Calculated properties

Calculations on a C atom (in C9H16HfN2; bonded to 2 H, N and Hf) of the adsorbed product of the step O-Hf(C5H5)(NMe2)2* + O → O-Hf(C5H5)(NMe2)(NMeCH2)* + OH (earlier: HfCp(NMe2)3 binds at O-H and loses NMe2 as HNMe2) on hydroxylated monoclinic HfO2 (-111) facet with 2.3 terminal OH and 2.3 μ-OH groups per nm² (coverage 0.76 per nm²) with HSE06 ΔSCF on r2SCAN+rVV10 geometries (remark: not checked against measurements; the product may have lower forms) yield a C 1s binding energy shift vs. C bound to 3 H and N in HfCp(NMe2)3 vapor of -1.10 eV.